{"compound": "CoGe2NiPd2", "space_group": "P-6m2, no. 187", "system": "in the Pd2PtNiGe2 lattice", "method": "PBEsol", "density of electronic states g(E) within roughly 0.2 eV on either side of the Fermi level [states/eV per atom]": 0.662}
{"compound": "ClPPd2Sb2", "space_group": "P2_1, no. 4", "method": "vdW-DF", "formation enthalpy [eV/atom]": -0.36}